Formula	Symmetry	lab value	Functional	Remark	Enthalpy of formation [eV per atom]
NaAlO2	I-42d, #122	NaAlO2 (Pna21): formation enthalpy -1137.3 kJ/mol, or -2.9468 eV/atom (298 K)	revTPSS	-	-2.58
SrMgCu2Si2	P-3m1, #164	-	DFT (PBEsol)	-	-0.32
Bi3SbP4S4	P1, #1	-	LAK	doubtful: it includes the strain energy of another functional's geometry	-0.08
Mg2ZnN2	C2/m, #12	-	DFT-LDA	doubtful: it includes the strain energy of another functional's geometry	-0.61
SrAu2Sn2	P2_1/m, #11	-	DFT-LDA	doubtful: it includes the strain energy of another functional's geometry	-0.60
Mg3O2Se	Cc, #9	-	SevenNet-l3i5 (machine-learned potential)	-	-2.01
LuPdSn	P-62m, #189	-	r2SCAN meta-GGA	-	-0.93
MnGaSi	I4/mmm, #139	-	SevenNet-0 (machine-learned potential)	-	-0.28